Simulation summary

- subsurface F_i in NiSi₂(111) (Si termination), F coverage 9.8 atoms/nm² (5 per cell), most weakly bound atom at its most stable subsurface site within 2.58 Å of the surface, the rest staying adsorbed: rev-vdW-DF2 frozen-host frequency of the lowest-lying of the three vibrational modes of the fluorine atom 148 cm^-1, F vibrational frequency (second highest of three modes, frozen lattice) 247 cm^-1, wavenumber ν̃ of the highest of three localised fluorine vibrations in a static lattice 499 cm^-1
- additional F atom in a-W₂N, individual cell, minimum-energy site, local environment: W at 2.14, 2.19, 2.46, 2.70 Å: r2SCAN (remark: a most stable site has a host atom moved to another place, and a lower one may have been missed; a learned potential made the glass) F vib. freq. (lowest of 3, fixed host) 104 cm^-1, second-highest of the three vibrational frequencies of F in the frozen host 302 cm^-1, wavenumber of the highest of three localised fluorine modes in a rigid host 398 cm^-1